Computed values

At the PBEsol on HSE06 geometries level, Ge on the N site (Ge_N) in wurtzite GaN (charge 0, spin 1/2, about C1 symmetry, nucleus: Ga with 4 N at 1.93 to 1.95 Å, 4.94 Å from the atom with the most spin) shows a quadrupole coupling eQVzz/h of ⁶⁹Ga of -3.86 MHz and a net spin on the atom (in its Voronoi cell) of 0.007 electrons.